First-principles data

formula	symmetry	system	theory	remark	net spin magnetic moment per cell [μB]	maximum site-projected spin moment [μB]
cadmium silicon phosphide chalcopyrite	-	point defect Cu_Si, 1 in 10	r2SCAN	doubtful: the moment doesn't fit the electron count, so bands are partly filled on this k-mesh	0.750	0.117
Cd3In2O6	R3m, No. 160	point defect Mg_In (5-fold site), 1 in 6	PBEsol	doubtful	0.500	0.100
Ba2SrTeO6	R-3, No. 148	point defect Rb_Sr, 1 in 4	LDA	-	0.998	0.067
Li8N2Te	I41md, No. 109	point defect Cl_Te, 1 in 4	WC	doubtful: the moment doesn't fit the electron count, so bands are partly filled on this k-mesh	0.889	0.128